First-principles data

We ran HSE06 hybrid DFT on Pb3O4 [Pbam] (at 3 GPa) and found that its calculated E_g (direct) is 2.392 eV and its hole effective mass m_h* harmonically averaged over directions is 0.426 mₑ.

We ran HSE06 hybrid DFT on MgCd2Hg2Te5 [Cm] and found that its calculated E_g (direct) is 1.126 eV.

We ran PBEsol+D3(BJ) on orthorhombic dibismuth triselenide and found that its calculated E_g (direct) is 0.951 eV. Measurements on Bi2Se3 (tetradymite type, R-3m) find a band gap of 0.28 eV.

We ran HSE06 hybrid DFT on Cd2Mg2Cs4Sb3As [Fmm2, #42] (P = 0.5 GPa) and found that its calculated E_g (direct) is 0.949 eV.